First-principles data

| Compound | Case | Functional | Remark | ¹⁷O C_Q [MHz] | Quadrupolar asymmetry |
|---|---|---|---|---|---|
| amorphous InGaZnO$_{4}$ cooled from the melt at 270 K/ps | O atom (bonded to 2 In and 1 Ga; 2.88 Å from the defect) at interstitial H (charge -1; as a hydroxyl; nearest metals Zn at 2.4 Å, Ga at 2.4 Å, Ga at 2.8 Å, Ga at 3.4 Å and Ga at 3.6 Å) | r²SCAN | such values missed their lab check; a learned potential made the glass; metals trap two of the electrons, and in HSE06 such forms are almost never as stable as charge +1; includes a lasting rearrangement of the glass | 5.99 | 0.31 |